We ran r2SCAN+rVV10 on GeAs2Te4 (space group R-3m, rhombohedral) and found that its a is 4.083 Å, its cell length c is 40.42 Å, its mass density is 6.258 g/cm^3 and its average nearest-neighbour interatomic distance is 2.869 Å. Experimentally, it has a = 4.083, c = 40.38 Å (trigonal) and a density of 6.26 g/cm³ (trigonal, X-ray density).
When Bi2GaO4F (space group C2/m, monoclinic) is calculated with DFT-r2SCAN, the V/N is 13 Å^3/atom.
We ran DFT (LDA) on CdBePH (space group P3m1, trigonal) and found that its formation energy per atom is 0.0 eV/atom.
We ran vdW-DF2 on PbAg2Se2 (space group P-3m1, trigonal) and found that its bulk modulus B is 41 GPa.